Calculated properties

compound & space group & system & functional & surface formation energy [J/m^2] \\
\hline
Hf4TiN4 & I4/m & (310) surface & DFT (r2SCAN) & 1.74 \\
NaSbI4 & C2/m & (100) surface & r2SCAN+rVV10 & 0.09 \\
AgAlSiSe₄ (001) surface & I-4, tetragonal & - & r2SCAN+rVV10 & 0.69 \\
vanadium oxide (V₂O₅) & C2/m, monoclinic & (001) facet & r2SCAN+rVV10 & 0.26 \\
Si₁₅AsF₆₄ (111) surface & P-43m, cubic & - & r2SCAN+rVV10 & 0.12 \\
Cu₂HgSnSe₂S₂ (001) surface & C2, monoclinic & - & DFT (r2SCAN) & 0.38 \\
Cu₂CdGeTe₂S₂ (10-1) surface & C2, monoclinic & - & DFT (r2SCAN) & 0.40 \\
intermetallic LaPdIn₄ (010) surface & Cmcm, orthorhombic & - & DFT (r2SCAN) & 0.84 \\
intermetallic LuPt₂Cu₃ (01-12) surface & R3m, rhombohedral & - & r2SCAN+rVV10 & 2.07 \\
intermetallic NiRhSn₄ (112) surface & P4/mmm, tetragonal & spin-paired calculation & DFT (r2SCAN) & 0.85 \\
Ca3TlN & Pm-3m & (211) surface & DFT (r2SCAN) & 0.88 \\
scandium molybdenum oxide (Sc₆MoO₁₂) & R-3, rhombohedral & (0001) facet & DFT (r2SCAN) & 0.83 \\